DFT results

formula, symmetry, system, functional, remark, result
trigonal Nb2N, "P-31m, no. 162", Ir(Nb), DFT (r2SCAN), not checked against measurements, solution energy (against bulk Ir and bulk Nb) 2.70 eV
excess Mo atom in non-crystalline TeO2, -, "charge state q = +4, electron chemical potential at midgap, average over the cells' most stable sites", r2SCAN+rVV10 on r2SCAN geometries, not checked against measurements; a learned potential made the glass, solution energy (against bulk Mo) -1.03 eV; solution energy (against a free Mo atom) -7.02 eV
trigonal Ni2Al3, "P-3m1, no. 164", "Cu(Ni), rich limits from the elemental reference phases or the onset of spontaneous vacancy formation, neglecting secondary compound phases", RPBE on r2SCAN geometries, not checked against measurements, "solution energy (Ni-rich, Cu from bulk Cu) 0.81 eV; solution energy (Al-rich, Cu from bulk Cu) -0.68 eV"
amorphous SiBCN with 8% H and one added Sb atom, -, "charge state q = -1, electron chemical potential at midgap, average over the cells' most stable sites", HSE06 on r2SCAN geometries, not checked against measurements; the glass is a bond-switching model; the guest binds to a flaw of the glass in some cells; the glass settled further in some cells; charge or spin leaves the guest in some cells; an electronic state is unsure, solution energy (against a free Sb atom) -0.70 eV
trigonal Ta2N, "P-31m, no. 162", Be(i), optB86b-vdW on r2SCAN geometries, not checked against measurements, solution energy (against bulk Be) 2.18 eV
hexagonal WC, "P-6m2, no. 187", In(C), DFT (r2SCAN), not checked against measurements, solution energy (against bulk In and diamond) 11.09 eV
Ti5Si3, P63/mcm, "C trapped at a vacancy of Si, C next to 6 Ti, including the vacancy's formation, C taken from diamond, removed Si referred to the pure element", DFT (r2SCAN), not checked against measurements, solution energy (without zero-point energy) 1.79 eV
hexagonal HfB2, "P6/mmm, no. 191", "C(i), most favorable site, C 2-fold coordinated to B, μ_C referenced to CH4 consumed and H2 formed", PBEsol on rescaled r2SCAN geometries, not checked against measurements, solution energy (without zero-point energy) 6.59 eV; solution energy (with zero-point energy from r2SCAN) 6.09 eV
hexagonal NbB2, "P6/mmm, no. 191", Ni(i), DFT (r2SCAN), not checked against measurements; the ideal crystal is unstable in this method; it pushes an atom of B off its site, solution energy (against bulk Ni) 4.54 eV
hexagonal Ti2AlN, "P63/mmc, no. 194", "O trapped at a vacancy of Ti, 3 Al and 1 Ti around O, counting Ti vacancy formation relative to pure Ti, O supplied by H2O with loss of H2", r2SCAN+rVV10 on rescaled r2SCAN geometries, not checked against measurements, solution energy (without zero-point energy) 2.21 eV; solution energy (with zero-point energy from r2SCAN) 2.00 eV
orthorhombic ZrSi2, "Cmcm, no. 63", Ir(i), DFT (r2SCAN), not checked against measurements, solution energy (against bulk Ir) -1.25 eV
excess Pd atom in non-crystalline W2C, -, "geometry-optimized from the largest cavities, site average", RPBE on r2SCAN geometries, "not checked against measurements; a learned potential made the glass; the glass settled further at some sites; an estimate, as the glass settled further at some sites", solution energy (against bulk Pd) 0.85 eV
Ta2C, P-3m1, "Zr on Ta's site, rich limits set by the pure elements or spontaneous vacancies, ignoring other compounds", PBEsol on r2SCAN geometries, not checked against measurements, "solution energy (Ta-rich, Zr from bulk Zr) 0.26 eV; solution energy (C-rich, Zr from bulk Zr) -0.74 eV"
hexagonal TaB2, "P6/mmm, no. 191", Ni(Ta), optB86b-vdW on r2SCAN geometries, not checked against measurements, solution energy (against bulk Ni and bulk Ta) 1.19 eV
excess Ti atom in non-crystalline SiO2, -, "charge state q = +2, electron chemical potential at midgap, average over the cells' most stable sites", r2SCAN+rVV10 on r2SCAN geometries, not checked against measurements; a learned potential made the glass, solution energy (against bulk Ti) 1.36 eV; solution energy (against a free Ti atom) -3.52 eV
excess Mo atom in non-crystalline MgAl2O4, -, "charge state q = +4, electron chemical potential at midgap, average over the cells' most stable sites", HSE06 on r2SCAN geometries, not checked against measurements; a learned potential made the glass, solution energy (against a free Mo atom) -2.86 eV
tetragonal MoSi2, "I4/mmm, no. 139", Sb(Mo), DFT (r2SCAN), not checked against measurements; may not be converged with the cell's size, solution energy (against bulk Sb and bulk Mo) 7.68 eV
NbSi2, P6222, Li on Si's site, RPBE on r2SCAN geometries, not checked against measurements, solution energy (against bulk Li and bulk Si) 1.11 eV
cubic RuSi, "Pm-3m, no. 221", Ag(Ru), PBEsol on r2SCAN geometries, not checked against measurements; may not be converged with the cell's size, solution energy (against bulk Ag and bulk Ru) 3.71 eV
orthorhombic Ni2Si, "Pnma, no. 62", "Zn(Si), rich limits from the elemental reference phases or the onset of spontaneous vacancy formation, neglecting secondary compound phases", PBEsol on r2SCAN geometries, not checked against measurements, "solution energy (Ni-rich, Zn from bulk Zn) -0.87 eV; solution energy (Si-rich, Zn from bulk Zn) 1.00 eV"
cubic W, "Pm-3n, no. 223", "I trapped at a vacancy, I in V_W at the preferred W site, CN = 14 W, vacancy cost included, I from I2(g)", DFT (r2SCAN), not checked against measurements, solution energy (without zero-point energy) 5.17 eV; solution energy (with zero-point energy) 5.19 eV
cubic Mo3Al, "Pm-3n, no. 223", "Si(Al), rich limits from the elemental reference phases or the onset of spontaneous vacancy formation, neglecting secondary compound phases", DFT (r2SCAN), not checked against measurements, "solution energy (Mo-rich, Si from bulk Si) -1.33 eV; solution energy (Al-rich, Si from bulk Si) -0.30 eV"
cubic PtAl2, "Fm-3m, no. 225", Bi(Pt), RPBE on r2SCAN geometries, not checked against measurements, solution energy (against bulk Bi and bulk Pt) 3.22 eV
cubic Nb, "Im-3m, no. 229", Zn(Nb), DFT (r2SCAN), not checked against measurements, solution energy (against bulk Zn) -0.04 eV